DFT results

the gas-phase dissociative electron attachment e⁻ + GeCl3(hfac) → GeCl3⁻ + hfac (hfac: hexafluoroacetylacetonato) was studied in PBE0-D3(BJ)//ωB97X-D3(BJ) (remark: not checked against measurements), where its thermochemical threshold energy at 0 K equals -0.94 eV.
the gas-phase ion-pair formation e⁻ + As(NH2)(OtBu)2 → As(OtBu)2⁺ + NH2⁻ + e⁻ was studied in ωB97M-V//ωB97X-D3(BJ) (remark: not checked against measurements), where its thermochemical threshold energy at 0 K equals 8.79 eV.